* CH$_{2}$CHCCH/Rh(211): rev-vdW-DF2 ZPE change on adsorption 0.03 eV, q$_{Bader}$(ads) -0.42 e, adsorption-induced work function shift Δφ for a surface area of 1.07 nm² per adsorbate -0.44 eV, highest-frequency harmonic mode of the adsorbate 3016 1/cm
* α-cristobalite SiO2(101) with 4.9 single silanols per nm², reaction O-H* + TiI4 → O-TiI3* + HI (first ligand exchange), 1.63 nm² cell: RPBE//r2SCAN+rVV10 (remark: not checked against measurements) ΔE$_{ads}$ of the pre-reaction complex (negative when bound) 0.44 eV, reaction energy from separated reactants to separated products 0.30 eV, energy of reaction ΔE$_{r}$ at the most favourable site studied (reactants and products both separated) 0.20 eV, ΔE$_{rxn}$ from separated reactants to products still adsorbed on the surface 0.31 eV, energy of desorption of the volatile reaction product -0.01 eV
* rhombohedral GaInO$_{4}$Zn (#160), Ar$_\text{i}$: r2SCAN meta-GGA nearest-neighbor Ar-O distance (charge state +2) 2.40 Å, nearest-neighbor Ar-Zn distance (charge state 0) 2.34 Å
* Al$_{2}$O$_{3}$ in non-crystalline form, one Ar atom, in a ring of 6 Al and 6 O atoms at the bottleneck of a single cell, with a closest contact of 2.22 Å (Ar–Al), centered 0.88 Å from the nearest atom in the unperturbed amorphous structure: r2SCAN+rVV10 (remark: a learned potential made the glass; bonds of the glass change; a lower path may be missing) jump length across the barrier 5.5 Å, maximum host-atom displacement between the endpoints of the migration step 0.3 Å, ΔE‡ for that one hop from the shallower to the deeper site (coarser settings) 3.58 eV, E$_{TS}$ − E(deeper site) for that single hop at coarser settings 4.74 eV